DFT results

Q: What does PBEsol give for the band of the N-H stretch of weakly hydrogen-bonded NH bonded to three Al (6 modes per cell) on AlN(10-10), with one F on each top Al and one H on each top N (0.9 nm² cell)?
A: The avg. bond length (stretching bonds) is 1.039 Å.

Task: estimate the PBEsol result for the band of the Si-H stretch of SiH bonded to three Si (3 modes per cell) at the reacting site after the step SiH2Cl2(g) → SiHCl2* + H* (at two bonded surface atoms (bare Si and bare Si)) on Si(110) with adsorbed H covering the rest of the surface (1.3 nm² cell) (remark: the product may have lower forms).
Answer: avg. bond length (stretching bonds) 1.506 Å

Task: estimate the rev-vdW-DF2 result for the band of the O-H stretch of OH bonded to Ge (2 modes per cell) at the reacting site after the step O-H* + MoO2Cl2 → O-MoO2Cl* + HCl on (OH + H)/Ge(100)-(2×1) with one pair on every dimer and all pairs oriented alike along the row (1.3 nm² cell) (remark: the product may have lower forms).
Answer: avg. bond length (stretching bonds) 0.975 Å

Task: estimate the PBEsol result for the band of the O-H stretch of weakly hydrogen-bonded OH bonded to three La (one mode per cell) on hydroxylated hexagonal La2O3(0001), with 10.0 OH per nm² (1.2 nm² cell) (remark: one of several forms of this termination).
Answer: avg. bond length (stretching bonds) 0.983 Å

Task: estimate the rev-vdW-DF2 result for the band of the antisymmetric N-C stretch of CH3 bonded to N (mixed with the rock of CH3 bonded to N; skeletal bend at Si bonded to C, two N and O; the lower in wavenumber of 2 such; one mode per cell) at the reacting site after the step O-H* + SiMe2(NMe2)2 → O-SiMe(NMe2)2* + CH4 on (101) surface of α-cristobalite SiO2 with 4.9 Q³ silanols/nm² (1.6 nm² cell) (remark: the product may have lower forms).
Answer: avg. bond length (stretching bonds) 1.472 Å

Task: estimate the rev-vdW-DF2 result for the band of the antisymmetric Hf-O stretch of O bonded to C and two Hf (mixed with the skeletal bend at Hf bonded to seven O; one mode per cell) at the reacting site after the step O-H* + Hf(OMe)4 → O-Hf(OMe)3* + MeOH on hydroxylated monoclinic HfO2(-111) with terminal and bridging OH densities of 2.3 and 2.3 nm⁻² respectively (1.3 nm² cell) (remark: the product may have lower forms).
Answer: avg. bond length (stretching bonds) 2.073 Å

Task: estimate the rev-vdW-DF2 result for the band of the antisymmetric C-H stretch of CH3 bonded to C (4 modes per cell) at the reacting site after the step N-H* + Hf(MeCp)2Me(OMe) → N-Hf(MeCp)2(OMe)* + CH4 on β-Si3N4(0001) with 6.0 NH2 and 6.0 NH per nm² (1.5 nm² cell) (remark: the product may have lower forms).
Answer: avg. bond length (stretching bonds) 1.102 Å

Q: What does PBEsol give for the band of the O-H stretch of OH bonded to two In (3 modes per cell) on hydroxylated bixbyite In2O3(111), with 3.4 bridging OH per nm² (1.8 nm² cell)?
A: The avg. bond length (stretching bonds) is 0.973 Å.